{"formula": "aluminum nitride", "sg": "P6_3mc, no. 186", "case": "I_1 stacking fault on (0001), 2% in-plane biaxial compression", "xc": "r2SCAN meta-GGA", "remark": "not checked against measurements", "fault energy per unit area [mJ/m²]": 77.9}
{"formula": "gaseous [LiI]2", "case": "name: lithium iodide dimer", "xc": "ωB97X-D3(BJ)", "harmonic wavenumber of normal mode 1 of 6 in order of increasing frequency [cm-1]": 100, "harmonic wavenumber of normal mode 2 of 6 in order of increasing frequency [cm-1]": 130, "harmonic wavenumber of normal mode 3 of 6 in order of increasing frequency [cm-1]": 312, "harmonic wavenumber of normal mode 4 of 6 in order of increasing frequency [cm-1]": 400, "harmonic wavenumber of normal mode 5 of 6 in order of increasing frequency [cm-1]": 435, "harmonic wavenumber of normal mode 6 of 6 in order of increasing frequency [cm-1]": 486}
{"formula": "gallium nitride", "case": "nearest-neighbor B_Ga–N_i pair, charge +1, spin 1, about Cs symmetry, nucleus: B with 4 N at 1.60 to 1.65 Å, part of the defect, 1.61 Å from the atom with the most spin", "xc": "r2SCAN on HSE06 geometries", "remark": "in a test radical the isotropic part was over 25% off the all-electron value", "¹¹B Fermi contact term A_iso [MHz]": 18.0, "A_dip(¹¹B) (A∥ = A_iso + 2A_dip) [MHz]": 5.02}
{"formula": "P21/c ZrO2 with 3.12% of the cations replaced by Ge", "case": "fully relaxed Zr31GeO64 supercell, one special quasi-random structure", "xc": "r2SCAN+rVV10", "remark": "not checked against measurements", "B_H [GPa]": 178, "Hill-averaged shear modulus [GPa]": 86}